crystal  case  functional  remark  reaction threshold energy from thermochemistry at 0 K [eV]
gas-phase dissociative ionization e⁻ + ZrCpF → ZrCp + F⁺ + 2 e⁻  -  r2SCAN-D4//ωB97X-D3(BJ)  not checked against measurements; a ground state's spin is unsure  24.39
dissociative electron attachment to gas-phase MoH2Cl3 yielding MoH2Cl2⁻ + Cl  -  CCSD(T)//ωB97X-D3(BJ)  not checked against measurements  0.84
electron-induced dipolar dissociation of gaseous ZrCl3(NH2) into Cl⁻ and ZrCl2(NH2)⁺  -  PBE0-D3(BJ)//ωB97X-D3(BJ)  not checked against measurements  8.51
gas-phase dissociative ionization e⁻ + SiCl2(OMe2) → SiCl2 + Me2O⁺ + 2 e⁻  -  PBE0-D3(BJ)//ωB97X-D3(BJ)  not checked against measurements  10.25
gas-phase dissociative ionization e⁻ + Hf(MeCp)2 → Hf(MeCp) + MeCp⁺ + 2 e⁻  -  ωB97M-V//ωB97X-D3(BJ)  not checked against measurements; a ground state's spin is unsure  12.45
the gas-phase dissociative ionization e⁻ + TiMeF → TiF + CH3⁺ + 2 e⁻  -  PBE0-D3(BJ)//ωB97X-D3(BJ)  not checked against measurements  12.65
polar dissociation of an isolated IrH(CO)2 molecule to IrH(CO)⁻ and CO⁺ by electron impact  -  PBE0-D3(BJ)//ωB97X-D3(BJ)  not checked against measurements; includes a large, rough spin-orbit shift  14.23
gas-phase dissociative electron attachment e⁻ + AlH(SMe) → Al(SMe)⁻ + H  -  PBE0-D3(BJ)//ωB97X-D3(BJ)  not checked against measurements  1.36
gas-phase EI fragmentation PO2F + e⁻ → [POF]⁺ + O + 2e⁻  -  B2GP-PLYP-D3(BJ)//ωB97X-D3(BJ)  not checked against measurements  16.59
the gas-phase dissociative electron attachment e⁻ + HfFCl → HfF⁻ + Cl  -  r2SCAN-D4//ωB97X-D3(BJ)  not checked against measurements  4.91
electron-induced dipolar dissociation of gaseous CF3CF2CH3 into H⁻ and rearranged CF3CF2CH2⁺  parent molecule: 1,1,1,2,2-pentafluoropropane  PBE0-D3(BJ)//ωB97X-D3(BJ)  not checked against measurements  11.82
dissociative electron attachment to gas-phase SiCl2(SH) yielding SiCl(SH)⁻ + Cl  -  CCSD(T)//ωB97X-D3(BJ)  not checked against measurements  1.80
gas-phase ion-pair formation e⁻ + ZrCl4(NCMe) → ZrCl4⁻ + MeCN⁺ + e⁻  NCMe: acetonitrile  PBE0-D3(BJ)//ωB97X-D3(BJ)  not checked against measurements  10.91
gas-phase dissociative ionization e⁻ + Ru(MeCp)(NH2) → Ru(NH2) + MeCp⁺ + 2 e⁻  -  r2SCAN-D4//ωB97X-D3(BJ)  not checked against measurements; a ground state's spin is unsure  12.24
the gas-phase dissociative ionization e⁻ + BMe2(SiCl3) → BMe(SiCl3)⁺ + CH3 + 2 e⁻  -  ωB97M-V//ωB97X-D3(BJ)  not checked against measurements  11.29
the gas-phase dissociative electron attachment e⁻ + CF2Cl2 → CF2Cl + Cl⁻  -  ωB97M-V//ωB97X-D3(BJ)  not checked against measurements  -0.07
dissociative electron capture by gaseous CFClI to give CFCl + I⁻  -  B2GP-PLYP-D3(BJ)//ωB97X-D3(BJ)  not checked against measurements  -1.60
gas-phase dissociative ionization e⁻ + AlCl2(OEt) → AlCl2 + OEt⁺ (rearranged) + 2 e⁻  -  r2SCAN-D4//ωB97X-D3(BJ)  not checked against measurements  10.96
gas-phase dissociative electron attachment e⁻ + MoCp(CO)(NO) → MoCp(CO) + NO⁻  -  ωB97M-V//ωB97X-D3(BJ)  not checked against measurements; a ground state's spin is unsure  2.88
the gas-phase dissociative electron attachment e⁻ + RuI2(CO)4 → RuI2(CO)3⁻ + CO  -  r2SCAN-D4//ωB97X-D3(BJ)  not checked against measurements  -1.67
electron-induced dipolar dissociation of gaseous WSF into F⁻ and WS⁺  -  CCSD(T)//ωB97X-D3(BJ)  not checked against measurements  10.09
gas-phase dissociative ionization e⁻ + Zn(OiPr)2 → Zn(OiPr) + OiPr⁺ (rearranged) + 2 e⁻  -  r2SCAN-D4//ωB97X-D3(BJ)  not checked against measurements  9.17
gas-phase dissociative electron attachment e⁻ + SiMe3(NEtMe) → SiMe3⁻ + NEtMe  -  PBE0-D3(BJ)//ωB97X-D3(BJ)  not checked against measurements  3.08
dissociative electron capture by gaseous GeH2I to give GeHI + H⁻  -  PBE0-D3(BJ)//ωB97X-D3(BJ)  not checked against measurements  1.36